First-principles data

1. amorphous Ga-Zn-O with Ga:Zn = 2:1, Ga atom (bonded to 5 O; 2.96 Å from the defect) at interstitial H (charge +1; as a hydroxyl; nearest metals Zn at 2.3 Å, Ga at 2.4 Å, Zn at 2.8 Å, Ga at 3.0 Å and Ga at 3.1 Å): r²SCAN (remark: not checked against measurements; a learned potential made the glass; without the cell's charged background, about 0.2 eV higher per unit of positive charge; with the core hole its sign may differ) initial-state Ga 1s core-level binding energy shift relative to the Ga average in the defect-free film 0.04 eV, initial-state chemical shift of the Ga 1s XPS binding energy from the same atom's defect-free value 0.08 eV